Relaxed structures from a DFT study of aniline adsorbed on GaN(10-10), with one F on each top Ga and one H on each top N

They can include metastable forms and reference structures, such as a clean host or a free molecule. Learned potentials proposed many of the starting structures, and made any amorphous part.

A slab (C6F12Ga48H19N49), relaxed in r2SCAN+rVV10 with the first 60 atoms held:
134
Lattice="10.8451 0 0 -4.9375 9.0948 0 0 0 33" pbc="T T F"
F 1.775 0.061 5
F 4.566 1.577 5.001
F 7.358 3.093 5.001
F -0.695 4.609 5
F 2.098 6.124 5
F 4.889 7.641 5
H 8.356 1.256 5.646
H 0.303 2.772 5.646
H 3.095 4.287 5.646
H 5.887 5.803 5.646
H -2.166 7.319 5.646
H 0.626 8.835 5.646
Ga 1.409 0.735 6.594
N 8.537 0.923 6.599
Ga 4.201 2.25 6.594
N 0.484 2.439 6.599
Ga 6.993 3.766 6.594
N 3.276 3.954 6.599
Ga -1.06 5.282 6.594
N 6.068 5.47 6.599
Ga 1.732 6.798 6.594
N -1.985 6.986 6.599
Ga 4.524 8.314 6.594
N 0.807 8.502 6.599
Ga 6.811 0.772 7.478
N 3.098 0.953 7.52
Ga -1.242 2.288 7.478
N 5.89 2.469 7.52
Ga 1.55 3.803 7.478
N -2.163 3.984 7.52
Ga 4.343 5.319 7.478
N 0.629 5.5 7.52
Ga -3.711 6.835 7.478
N 3.421 7.016 7.52
Ga -0.918 8.351 7.478
N -4.632 8.532 7.52
Ga 0 0 9.345
N 7.122 0.199 9.311
Ga 2.792 1.516 9.345
N -0.931 1.714 9.311
Ga 5.585 3.031 9.345
N 1.862 3.23 9.311
Ga -2.469 4.547 9.345
N 4.654 4.746 9.312
Ga 0.324 6.063 9.345
N -3.399 6.262 9.311
Ga 3.116 7.579 9.345
N -0.607 7.777 9.311
Ga 5.423 0 10.237
Ga 8.214 1.516 10.238
Ga 0.162 3.032 10.237
Ga 2.954 4.548 10.237
Ga 5.746 6.063 10.238
Ga -2.307 7.579 10.237
N 1.7 0.198 10.264
N 4.492 1.714 10.264
N 7.284 3.23 10.265
N -0.769 4.745 10.264
N 2.023 6.261 10.264
N 4.816 7.777 10.264
Ga 1.398 0.759 12.1
N 8.522 0.955 12.065
Ga 4.186 2.273 12.099
N 0.467 2.472 12.072
Ga 6.979 3.791 12.094
N 3.257 3.986 12.072
Ga -1.072 5.305 12.093
N 6.05 5.504 12.07
Ga 1.721 6.821 12.094
N -2.004 7.019 12.07
Ga 4.515 8.338 12.096
N 0.789 8.534 12.068
Ga 6.821 0.762 12.979
N 3.093 0.961 13.033
Ga 9.61 2.272 12.985
N 5.889 2.474 13.016
Ga 1.561 3.785 12.994
N 8.68 3.986 13.016
Ga 4.351 5.304 12.988
N 0.631 5.499 13.011
Ga -3.706 6.824 12.988
N 3.425 7.018 13.015
Ga -0.915 8.344 12.984
N -4.633 8.538 13.029
N 7.138 0.201 14.797
N 9.917 1.707 14.811
N 1.866 3.219 14.832
Ga 8.362 4.569 14.842
N 4.654 4.736 14.816
Ga 0.311 6.087 14.834
N 7.437 6.261 14.813
Ga 3.112 7.6 14.842
N -0.609 7.778 14.804
Ga -0.001 0.014 14.866
Ga 2.797 1.523 14.883
Ga 5.576 3.036 14.851
Ga 8.227 1.498 15.734
N 4.525 1.672 15.727
Ga 0.156 3.027 15.719
N 7.304 3.202 15.724
Ga 2.958 4.544 15.726
N -0.757 4.728 15.699
Ga 5.754 6.036 15.74
N 2.035 6.241 15.697
Ga -2.292 7.553 15.737
N 4.831 7.743 15.738
Ga 0.509 9.07 15.714
N 1.719 0.16 15.753
H 1.582 0.453 16.73
H 4.49 1.922 16.74
H 7.121 3.531 16.676
H -0.933 5.055 16.654
H 1.856 6.57 16.651
H 4.645 8.07 16.691
F 6.092 5.354 17.345
F -1.905 6.807 17.296
F 0.952 8.354 17.278
F 8.543 0.851 17.354
F 0.348 2.469 17.383
F 3.241 4.078 17.412
H 2.29 2.293 18.514
N 4.916 1.997 18.632
H 4.633 2.965 18.729
C 2.6 1.348 18.941
H 5.84 1.841 19.011
C 3.958 1.08 19.118
H 0.596 0.657 19.211
C 1.646 0.418 19.344
C -0.591 8.972 19.709
H 0.463 8.754 19.835
C -2.904 8.311 19.924
C -1.549 8.053 20.107
H -3.644 7.582 20.228
H -1.232 7.119 20.555

A slab (C6F12Ga48H19N49), relaxed in r2SCAN+rVV10 with the first 60 atoms held:
134
Lattice="10.8451 0 0 -4.9375 9.0948 0 0 0 33" pbc="T T F"
F 1.775 0.061 5
F 4.566 1.577 5.001
F 7.358 3.093 5.001
F -0.695 4.609 5
F 2.098 6.124 5
F 4.889 7.641 5
H 8.356 1.256 5.646
H 0.303 2.772 5.646
H 3.095 4.287 5.646
H 5.887 5.803 5.646
H -2.166 7.319 5.646
H 0.626 8.835 5.646
Ga 1.409 0.735 6.594
N 8.537 0.923 6.599
Ga 4.201 2.25 6.594
N 0.484 2.439 6.599
Ga 6.993 3.766 6.594
N 3.276 3.954 6.599
Ga -1.06 5.282 6.594
N 6.068 5.47 6.599
Ga 1.732 6.798 6.594
N -1.985 6.986 6.599
Ga 4.524 8.314 6.594
N 0.807 8.502 6.599
Ga 6.811 0.772 7.478
N 3.098 0.953 7.52
Ga -1.242 2.288 7.478
N 5.89 2.469 7.52
Ga 1.55 3.803 7.478
N -2.163 3.984 7.52
Ga 4.343 5.319 7.478
N 0.629 5.5 7.52
Ga -3.711 6.835 7.478
N 3.421 7.016 7.52
Ga -0.918 8.351 7.478
N -4.632 8.532 7.52
Ga 0 0 9.345
N 7.122 0.199 9.311
Ga 2.792 1.516 9.345
N -0.931 1.714 9.311
Ga 5.585 3.031 9.345
N 1.862 3.23 9.311
Ga -2.469 4.547 9.345
N 4.654 4.746 9.312
Ga 0.324 6.063 9.345
N -3.399 6.262 9.311
Ga 3.116 7.579 9.345
N -0.607 7.777 9.311
Ga 5.423 0 10.237
Ga 8.214 1.516 10.238
Ga 0.162 3.032 10.237
Ga 2.954 4.548 10.237
Ga 5.746 6.063 10.238
Ga -2.307 7.579 10.237
N 1.7 0.198 10.264
N 4.492 1.714 10.264
N 7.284 3.23 10.265
N -0.769 4.745 10.264
N 2.023 6.261 10.264
N 4.816 7.777 10.264
Ga 1.396 0.758 12.093
N 8.518 0.956 12.069
Ga 4.19 2.274 12.094
N 0.464 2.471 12.069
Ga 6.983 3.791 12.096
N 3.257 3.987 12.068
Ga -1.072 5.307 12.1
N 6.053 5.502 12.065
Ga 1.717 6.82 12.099
N -2.002 7.019 12.072
Ga 4.51 8.338 12.093
N 0.788 8.533 12.072
Ga 6.819 0.756 12.988
N 3.099 0.952 13.011
Ga 9.607 2.277 12.986
N 5.893 2.47 13.016
Ga 1.553 3.797 12.984
N -2.164 3.99 13.029
Ga 4.351 5.309 12.979
N 0.623 5.508 13.033
Ga 7.14 6.819 12.985
N 3.42 7.021 13.016
Ga -0.909 8.332 12.994
N 6.21 8.533 13.014
Ga 10.83 0.021 14.84
N 7.121 0.188 14.817
Ga 2.78 1.54 14.833
N 9.904 1.713 14.811
Ga 5.58 3.052 14.842
N 1.859 3.231 14.803
N 4.669 4.748 14.797
N 7.448 6.253 14.81
N -0.604 7.766 14.833
Ga -2.47 4.561 14.866
Ga 0.327 6.07 14.883
Ga 3.106 7.583 14.853
N 1.711 0.181 15.695
Ga 8.222 1.489 15.74
N 4.503 1.692 15.698
Ga 0.176 3.004 15.735
N 7.299 3.195 15.738
Ga 2.977 4.523 15.714
Ga 5.758 6.045 15.734
N 2.055 6.219 15.728
Ga -2.315 7.575 15.717
N 4.835 7.749 15.724
Ga 0.488 9.09 15.727
N -0.75 4.707 15.753
H 1.534 0.507 16.651
H 4.323 2.022 16.652
H 7.114 3.522 16.691
H -0.887 4.997 16.731
H 2.014 6.463 16.742
H 4.653 8.08 16.677
F 8.561 0.808 17.345
F 0.563 2.253 17.291
F 3.417 3.809 17.28
F 6.073 5.394 17.353
F -2.141 7.03 17.386
F 0.77 8.616 17.411
H -0.217 6.837 18.52
N 2.402 6.5 18.641
H 2.132 7.47 18.75
C 0.076 5.882 18.937
H 3.323 6.325 19.018
C 1.43 5.59 19.113
H -1.939 5.219 19.193
C -0.893 4.962 19.327
C 1.798 4.375 19.69
H 2.848 4.138 19.815
C -0.525 3.747 19.893
C 0.824 3.467 20.076
H -1.278 3.026 20.187
H 1.126 2.522 20.512

A slab (C6F12Ga48H19N49), relaxed in r2SCAN+rVV10 with the first 60 atoms held:
134
Lattice="10.8451 0 0 -4.9375 9.0948 0 0 0 33" pbc="T T F"
F 1.775 0.061 5
F 4.566 1.577 5.001
F 7.358 3.093 5.001
F -0.695 4.609 5
F 2.098 6.124 5
F 4.889 7.641 5
H 8.356 1.256 5.646
H 0.303 2.772 5.646
H 3.095 4.287 5.646
H 5.887 5.803 5.646
H -2.166 7.319 5.646
H 0.626 8.835 5.646
Ga 1.409 0.735 6.594
N 8.537 0.923 6.599
Ga 4.201 2.25 6.594
N 0.484 2.439 6.599
Ga 6.993 3.766 6.594
N 3.276 3.954 6.599
Ga -1.06 5.282 6.594
N 6.068 5.47 6.599
Ga 1.732 6.798 6.594
N -1.985 6.986 6.599
Ga 4.524 8.314 6.594
N 0.807 8.502 6.599
Ga 6.811 0.772 7.478
N 3.098 0.953 7.52
Ga -1.242 2.288 7.478
N 5.89 2.469 7.52
Ga 1.55 3.803 7.478
N -2.163 3.984 7.52
Ga 4.343 5.319 7.478
N 0.629 5.5 7.52
Ga -3.711 6.835 7.478
N 3.421 7.016 7.52
Ga -0.918 8.351 7.478
N -4.632 8.532 7.52
Ga 0 0 9.345
N 7.122 0.199 9.311
Ga 2.792 1.516 9.345
N -0.931 1.714 9.311
Ga 5.585 3.031 9.345
N 1.862 3.23 9.311
Ga -2.469 4.547 9.345
N 4.654 4.746 9.312
Ga 0.324 6.063 9.345
N -3.399 6.262 9.311
Ga 3.116 7.579 9.345
N -0.607 7.777 9.311
Ga 5.423 0 10.237
Ga 8.214 1.516 10.238
Ga 0.162 3.032 10.237
Ga 2.954 4.548 10.237
Ga 5.746 6.063 10.238
Ga -2.307 7.579 10.237
N 1.7 0.198 10.264
N 4.492 1.714 10.264
N 7.284 3.23 10.265
N -0.769 4.745 10.264
N 2.023 6.261 10.264
N 4.816 7.777 10.264
Ga 1.399 0.759 12.096
N 8.518 0.956 12.069
Ga 4.189 2.275 12.1
N 0.468 2.471 12.064
Ga 6.978 3.788 12.1
N 3.259 3.987 12.072
Ga -1.075 5.306 12.093
N 6.049 5.502 12.072
Ga 1.719 6.821 12.093
N -2.004 7.019 12.069
Ga 4.513 8.338 12.094
N 0.788 8.535 12.069
Ga 6.814 0.765 12.984
N 3.096 0.959 13.029
Ga -1.233 2.278 12.98
N 5.884 2.477 13.034
Ga 1.556 3.788 12.985
N -2.164 3.99 13.018
Ga 4.352 5.301 12.995
N 0.626 5.502 13.014
Ga -3.702 6.819 12.988
N 3.423 7.015 13.011
Ga -0.915 8.34 12.986
N -4.629 8.534 13.016
Ga -0.004 0.021 14.843
N 7.12 0.2 14.804
N -0.916 1.717 14.798
N 1.864 3.222 14.811
N 4.657 4.735 14.833
Ga 0.308 6.085 14.84
N 7.444 6.252 14.817
Ga 3.103 7.604 14.833
N -0.617 7.777 14.811
Ga 2.791 1.529 14.866
Ga 5.588 3.039 14.884
Ga 8.367 4.552 14.855
N 1.716 0.164 15.738
Ga 8.238 1.492 15.716
Ga 0.174 3.014 15.735
N 7.316 3.189 15.731
Ga 2.946 4.545 15.716
N -0.749 4.718 15.724
Ga 5.749 6.058 15.727
N 2.034 6.245 15.695
Ga -2.3 7.553 15.74
N 4.827 7.756 15.699
Ga 0.499 9.068 15.736
N 4.51 1.676 15.755
H 1.53 0.491 16.692
H 4.373 1.965 16.733
H 7.271 3.431 16.746
H -0.929 5.05 16.677
H 1.858 6.57 16.651
H 4.647 8.085 16.653
F 8.677 0.779 17.282
F -1.96 6.871 17.344
F 0.885 8.318 17.293
F 0.488 2.364 17.354
F 3.119 4.004 17.387
F 6.031 5.581 17.41
H 5.034 3.824 18.555
N 7.647 3.448 18.653
H 7.39 4.422 18.766
C 5.315 2.863 18.964
H 8.568 3.263 19.025
C 6.666 2.55 19.127
H 3.293 2.226 19.229
C 4.336 1.954 19.354
C 7.022 1.325 19.693
H 8.069 1.072 19.807
C 4.691 0.73 19.91
C 6.038 0.429 20.08
H 3.931 0.018 20.206
H 1.391 8.572 20.509

A slab (C6F12Ga48H19N49), relaxed in r2SCAN+rVV10 with the first 60 atoms held:
134
Lattice="10.8451 0 0 -4.9375 9.0948 0 0 0 33" pbc="T T F"
F 1.775 0.061 5
F 4.566 1.577 5.001
F 7.358 3.093 5.001
F -0.695 4.609 5
F 2.098 6.124 5
F 4.889 7.641 5
H 8.356 1.256 5.646
H 0.303 2.772 5.646
H 3.095 4.287 5.646
H 5.887 5.803 5.646
H -2.166 7.319 5.646
H 0.626 8.835 5.646
Ga 1.409 0.735 6.594
N 8.537 0.923 6.599
Ga 4.201 2.25 6.594
N 0.484 2.439 6.599
Ga 6.993 3.766 6.594
N 3.276 3.954 6.599
Ga -1.06 5.282 6.594
N 6.068 5.47 6.599
Ga 1.732 6.798 6.594
N -1.985 6.986 6.599
Ga 4.524 8.314 6.594
N 0.807 8.502 6.599
Ga 6.811 0.772 7.478
N 3.098 0.953 7.52
Ga -1.242 2.288 7.478
N 5.89 2.469 7.52
Ga 1.55 3.803 7.478
N -2.163 3.984 7.52
Ga 4.343 5.319 7.478
N 0.629 5.5 7.52
Ga -3.711 6.835 7.478
N 3.421 7.016 7.52
Ga -0.918 8.351 7.478
N -4.632 8.532 7.52
Ga 0 0 9.345
N 7.122 0.199 9.311
Ga 2.792 1.516 9.345
N -0.931 1.714 9.311
Ga 5.585 3.031 9.345
N 1.862 3.23 9.311
Ga -2.469 4.547 9.345
N 4.654 4.746 9.312
Ga 0.324 6.063 9.345
N -3.399 6.262 9.311
Ga 3.116 7.579 9.345
N -0.607 7.777 9.311
Ga 5.423 0 10.237
Ga 8.214 1.516 10.238
Ga 0.162 3.032 10.237
Ga 2.954 4.548 10.237
Ga 5.746 6.063 10.238
Ga -2.307 7.579 10.237
N 1.7 0.198 10.264
N 4.492 1.714 10.264
N 7.284 3.23 10.265
N -0.769 4.745 10.264
N 2.023 6.261 10.264
N 4.816 7.777 10.264
Ga 1.398 0.759 12.099
N 8.52 0.957 12.069
Ga 4.187 2.274 12.1
N 0.468 2.471 12.072
Ga 6.978 3.788 12.097
N 3.258 3.987 12.072
Ga -1.074 5.304 12.094
N 6.05 5.501 12.065
Ga 1.72 6.821 12.093
N -2.002 7.019 12.068
Ga 4.512 8.339 12.093
N 0.79 8.536 12.069
Ga 6.818 0.763 12.987
N 3.094 0.962 13.033
Ga -1.232 2.272 12.988
N 5.886 2.473 13.029
Ga 1.561 3.785 12.994
N 8.679 3.983 13.016
Ga 4.353 5.306 12.985
N 0.629 5.498 13.011
Ga 7.138 6.823 12.98
N 3.422 7.02 13.014
Ga -0.914 8.345 12.984
N 6.21 8.536 13.017
N 7.129 0.207 14.811
N -0.921 1.71 14.817
N 1.87 3.221 14.833
Ga 8.362 4.563 14.843
N 4.66 4.74 14.81
Ga 0.31 6.087 14.833
N 7.436 6.25 14.798
Ga 3.107 7.604 14.84
N -0.607 7.78 14.803
Ga 0.002 0.011 14.854
Ga 2.785 1.516 14.883
Ga 5.574 3.041 14.866
N 1.718 0.149 15.729
Ga 8.234 1.496 15.74
Ga 0.165 3.027 15.728
N 7.305 3.199 15.738
Ga 2.961 4.553 15.716
N -0.756 4.725 15.699
Ga 5.755 6.043 15.734
N 2.032 6.244 15.694
Ga -2.299 7.547 15.715
N 4.829 7.746 15.724
Ga 0.501 9.068 15.735
N 4.515 1.678 15.753
H 1.856 6.568 16.65
H 1.54 0.317 16.744
H 4.347 1.95 16.732
H 7.132 3.533 16.692
H -0.934 5.055 16.653
H 4.65 8.078 16.677
F 8.62 0.841 17.345
F -1.94 6.79 17.281
F 0.921 8.333 17.29
F 0.412 2.53 17.411
F 3.322 4.119 17.387
F 6.13 5.424 17.353
H 2.446 2.404 18.528
N 1.321 0.017 18.648
H 0.65 0.767 18.761
C 3.095 1.643 18.94
H -3.965 8.241 19.025
C 2.613 0.344 19.114
H 4.739 2.984 19.192
C 4.394 1.964 19.325
C -1.496 8.473 19.686
H -1.86 7.46 19.81
C 5.222 0.999 19.886
C -0.204 8.805 20.067
H 6.236 1.245 20.176
H 0.432 8.041 20.499
